First-principles data

PBEsol on HSE06 geometries gives a Ta dopant on a Hf site paired with H at an interstitial site in polar orthorhombic HfO2 in Pca21 (charge -1, spin 1/2, about C1 symmetry, nucleus: O with 2 Hf at 2.05 to 2.11 Å, 1 Ta at 2.06 Å and 1 H at 2.28 Å, 2.06 Å from the atom with the most spin) (remark: the electron may be partly the host's own) a ¹⁷O isotropic hyperfine coupling constant of -2.93 MHz, an anisotropic ¹⁷O hyperfine coupling constant b (A∥ = a + 2b) of -5.64 MHz, an oxygen-17 quadrupole coupling constant (QCC) of 2.49 MHz and an integrated spin magnetization in the atom's Voronoi volume of 0.056 electrons.
r2SCAN on HSE06 geometries predicts that an Os dopant on a Ti site in rutile TiO2 (charge -1, spin 1/2, about C2h symmetry, nucleus: O with 3 Ti at 1.95 to 1.96 Å, 4.09 Å from the atom with the most spin, mean of 4 alike) (remark: in a test radical the isotropic part was over 25% off the all-electron value) has a ¹⁷O isotropic hyperfine coupling constant of -0.36 MHz and an anisotropic ¹⁷O hyperfine coupling constant b (A∥ = a + 2b) of -0.41 MHz.
HSE06 hybrid DFT predicts that a P dopant on a Si site paired with a Ti dopant on a Hf site in zircon-type HfSiO4 (charge -2, spin 1/2, about C1 symmetry, nucleus: O with 1 Si at 1.62 Å, 1 Ti at 2.05 Å and 1 Hf at 2.21 Å, 2.05 Å from the atom with the most spin) has a ¹⁷O isotropic hyperfine coupling constant of 6.05 MHz, an anisotropic ¹⁷O hyperfine coupling constant b (A∥ = a + 2b) of -1.28 MHz, an integrated spin magnetization in the atom's Voronoi volume of 0.015 electrons, a site-projected net spin of s character (PAW sphere) of -0.001 electrons and a spin-up minus spin-down p occupation in the atom's PAW sphere of -0.001 electrons.
r2SCAN on HSE06 geometries predicts that a N dopant on an O site paired with a N dopant on an O site in cubic MgO in Fm-3m (charge +2, spin 1, about D2h symmetry, nucleus: O with 6 Mg at 2.09 to 2.17 Å, 2.72 Å from the atom with the most spin, mean of 4 alike) (remark: in a test radical the isotropic part was over 25% off the all-electron value) has a ¹⁷O isotropic hyperfine coupling constant of 0.74 MHz and an anisotropic ¹⁷O hyperfine coupling constant b (A∥ = a + 2b) of -1.56 MHz.